Calculated properties

At the PBE level, AlIn5N6 (#156) shows a calculated density of 6.251 g cm⁻³, a mean NN distance of 2.109 Å, a unit cell dimension a of 3.493 Å, a cell length c of 17.22 Å and a ⟨d⟩ from the N site to its 4 NNs of 2.145 Å.
According to PET-OMat-S (machine-learned potential), BaLi2 (P6/mmm) has an average volume per atom of 37.5 Å3/atom.